[PBE0-D3(BJ)//ωB97X-D3(BJ)] gas-phase dissociative ionization e⁻ + SiHEt3 → SiEt3 + H⁺ + 2 e⁻ (remark: not checked against measurements): 0 K thermochemical threshold energy = 17.42 eV
[transition-state theory on optB88-vdW//r²SCAN+rVV10] pristine Ru(0001), reaction HfCp2Cl2 → Hf(C5H5)2Cl* + Cl* (HfCp2Cl2 = dichlorobis(cyclopentadienyl)hafnium) at a full inhibitor layer of (dimethylamino)trimethylsilane (bound by SiMe3(NMe2) → SiC5H14N* + ½ H2; 1.9 per nm²), less one molecule per cell,, surface cell area 1.57 nm², p = 10 Pa (remark: not checked against measurements; from a constrained structure, not a true saddle; with estimated vibrations): Arrhenius activation energy of the reaction from the adsorbed state at 250 °C = 0.33 eV, decadic logarithm of the rate coefficient in s⁻¹ for reaction out of the adsorbed state at 250 °C = 10.0, lg(k_rev/s⁻¹), T = 250 °C = 8.8, lg(rf / s⁻¹) per site, reverse reaction excluded, T = 250 °C = 4.1
[rev-vdW-DF2] clean molybdenum (110) surface, ordered monolayer of the phosphonic acid C6H7O3P (R-PO(OH)2 → RPO3H* + ½ H2, R = phenyl) (remark: this kind of calculation missed its lab check): surface density that minimises the energy per adsorbed molecule (3.58, 4.09 and 4.77 compared) = 4.77 molecules/nm²
[HSE06 on r²SCAN geometries] amorphous indium gallium zinc oxide with an atomic ratio of In:Ga:Zn = 4:2:3, In atom (bonded to 6 O; 3.83 Å from the defect) at an O vacancy holding one H (charge -1; as H on metal; the missing O was bonded to 1 In, 1 Ga and 2 Zn; nearest metals In at 1.4 Å, In at 2.1 Å, In at 2.1 Å, Zn at 3.0 Å and Ga at 3.4 Å) (remark: such values missed their lab check, which had only other elements; a learned potential made the glass; metals trap two of the electrons, and in HSE06 such forms are almost never as stable as charge +1): ¹¹⁵In NQCC (C_Q) = -291 MHz
[r²SCAN+rVV10] densified amorphous SiO2, one triplet O2 molecule, at one cell's lowest site, centred 2.96 Å from the nearest atom of the undisturbed glass, closest contact O to O 2.88 Å, at rest (remark: the glass is a bond-switching model; the search can miss sites where the gas takes an electron or reacts): highest harmonic frequency of the guest (host atoms fixed) = 1640 cm⁻¹, 2nd highest harmonic frequency of the guest (host atoms fixed) = 120 cm⁻¹, 3rd highest harmonic frequency of the guest (host atoms fixed) = 100 cm⁻¹, 4th highest harmonic vibrational wavenumber of the guest in the rigid glass = 90 cm⁻¹, 5th highest harmonic vibrational wavenumber of the guest in the rigid glass = 70 cm⁻¹, 6th highest harmonic vibrational wavenumber of the guest in the rigid glass = 60 cm⁻¹
[r2SCAN meta-GGA] β-Si3N4 [P63/m], P on Si's site, charge +1: separation between the phosphorus atom and each of its 4 nearest nitrogen atoms = 1.66 Å, stretching force constant between phosphorus and each of its 4 nearest nitrogen atoms = 17.5 eV/Å²
[PBEsol (partly with r²SCAN force constants) + T-matrix and Boltzmann transport] zinc-blende AlAs, Sn replacing As, q = -1, defect density 1×10²⁰ cm⁻³, without phonon-carrier scattering (remark: the same calculation in r2SCAN missed its lab check on dopants that give free carriers; the defect's scattering is probably a little low): average rate of phonon scattering by defects at 0.5 THz = 0.018 ns⁻¹, average rate of phonon scattering by defects at 1 THz = 0.43 ns⁻¹, average rate of phonon scattering by defects at 1.5 THz = 6.1 ns⁻¹, average rate of phonon scattering by defects at 2 THz = 110 ns⁻¹, average rate of phonon scattering by defects at 3 THz = 61 ns⁻¹, average rate of phonon scattering by defects at 4 THz = 52 ns⁻¹
[TASK on r²SCAN geometries] Ge-substituted GaAs (F-43m, 1.56% Ge occupancy on the Ga site, 3.4×10²⁰ cm⁻³), neutral dopants arranged periodically, fixed undoped r2SCAN cell, without spin-orbit interaction (remark: the same calculation in HSE06 missed its lab check; the sampled k-points may miss some valleys): increase in the optical gap ΔEg,opt (undoped host, equal electron density in jellium) = 0.584 eV, optical mass of the pristine host at the same free-electron density with compensating jellium = 0.188 m_0, unscreened ωp of the jellium-compensated pristine host at equal electron concentration = 1.59 eV
[r²SCAN+rVV10] isolated AlN(0001) slab of 6 cation planes built from the P6_3mc wurtzite phase, 2×2 periodicity, ion pairs adsorbed at 3 per 33 Å², NH2⁻ on the positive side and H⁺ on the negative side (remark: not checked against measurements): polar displacement at the film center normalized to the bulk value (along the bulk polar direction) = 104 %, magnitude of the in-plane cation–anion polar displacement at the film center = 0.000 Å, mid-film polar displacement δz (cations relative to anions, z toward the positive face) = 0.613 Å
[r²SCAN with a full core hole] amorphous InGaZnO4, O atom (neighbours Ga at 1.80 Å (which has 4 O), Zn at 1.86 Å (4 O), Zn at 1.94 Å (4 O); 2.52 Å from the defect) at an O vacancy (charge +2; the missing O was bonded to 1 In, 1 Ga and 1 Zn; nearest metals In at 1.7 Å, Zn at 2.1 Å, Zn at 3.0 Å, Ga at 3.1 Å and Ga at 3.4 Å), 1 eV broadening, energy scale calibrated to ZnO's measured peak (remark: such values missed their lab check; a learned potential made the glass; includes a lasting rearrangement of the glass): leading-edge position of the O K-edge XAS at σ_abs = 0.25 Mb = 532.25 eV, center of mass of the O K-edge XAS spectrum between 528 and 548 eV = 538.74 eV, O K-edge XAS peak position (1st of 4 peaks) = 535.2 eV, O K-edge NEXAFS peak energy (2nd peak out of 4) = 536.7 eV, E_peak (O K-edge absorption, peak 3 of 4) = 542.1 eV, location of the 4th of 4 maxima in the O K-edge absorption cross-section = 546.6 eV
[RPBE ΔSCF on r²SCAN+rVV10 geometries] bare Cu(111), Hf atom (bonded to 2 Cl and 10 C) of intact adsorbed HfCp2Cl2, coverage 1.14 per nm² (remark: its lab check passed, but had no case like this; its calibration, in a metal, may not carry over; a charge-transfer final state, so the main line may lie higher; less sure for a transition metal in a compound): Fermi-referenced Hf 4f7/2 XPS binding energy calibrated to a single measured peak = 16.17 eV
[ωB97M-V//ωB97X-D3(BJ)] the gas-phase dissociative electron attachment e⁻ + TiHCl2 → TiHCl⁻ + Cl (remark: not checked against measurements; a ground state's spin is unsure): 0 K thermochemical threshold energy = 3.67 eV